DFT results

Pd5Mg2Y (I4/mmm, #139) by DFT-r2SCAN -> formation energy from the elements -0.78 eV/atom
C32H20Cl4Cu2N2O8 (C2/m, #12) by r²SCAN+rVV10 -> formation energy from the elements -0.24 eV/atom
ZnAuCu2 (Pmm2, #25) by DFT-r2SCAN -> formation energy from the elements -0.09 eV/atom
Sn3Zn6Sr2 (P-62m, #189) by DFT-r2SCAN -> formation energy from the elements -0.32 eV/atom
PtCa2Si2 (C2/m, #12) by DFT-r2SCAN -> formation energy from the elements -0.85 eV/atom
Al2Bi2CaO7 (R32, #155) by DFT-r2SCAN -> formation energy from the elements -2.40 eV/atom
C12H12CoN4O4 (C2/c, #15) by r²SCAN+rVV10 -> formation energy from the elements -0.33 eV/atom
PaPm2Rb2S6 (C2/m, #12) by r²SCAN+rVV10 -> formation energy from the elements -2.07 eV/atom
SrO (strontia) (P6_3/mmc, #194) by DFT-r2SCAN -> formation energy from the elements -2.89 eV/atom; vs experiment: SrO (Fm-3m): formation enthalpy = -590.4 kJ/mol (298 K)
CsHgAlF6 (Imma) by DFT-r2SCAN -> formation energy from the elements -2.99 eV/atom
ReNa2K3O6 (C2/m, #12) by DFT-r2SCAN -> formation energy from the elements -1.86 eV/atom
WInMnO6 (P4_2nm, #102) by r²SCAN+U -> formation energy from the elements -2.04 eV/atom
Pu2Li6O7 (P-1, #2) by DFT-r2SCAN -> formation energy from the elements -2.58 eV/atom
SrB2S4 (Cccm, #66) by DFT-r2SCAN -> formation energy from the elements -1.10 eV/atom
Np2LiK3Te6 (C2/m, #12) by r²SCAN+rVV10 -> formation energy from the elements -1.23 eV/atom
CoFeZrGe2 (I-4m2, #119) by DFT-r2SCAN -> formation energy from the elements -0.34 eV/atom
Ba2Pt2Sn (C2/c) by DFT-r2SCAN -> formation energy from the elements -0.89 eV/atom
Pd5SbSe (P4/mmm) by DFT-r2SCAN -> formation energy from the elements -0.29 eV/atom
EuN2H6Br2 (C2/m, #12) by r²SCAN+rVV10 -> formation energy from the elements -0.92 eV/atom
V2O3F3 (P1, #1) by r²SCAN+U -> formation energy from the elements -2.67 eV/atom
Bi2K8Se (Immm, #71) by r²SCAN+rVV10 -> formation energy from the elements -0.70 eV/atom
Ac3NCl6 (P-1, #2) by r²SCAN+rVV10 -> formation energy from the elements -2.71 eV/atom
Er3Ga5O12 (Ia-3d) by DFT-r2SCAN -> formation energy from the elements -2.85 eV/atom
CsRe3O6F10 (P-1) by DFT-r2SCAN -> formation energy from the elements -2.29 eV/atom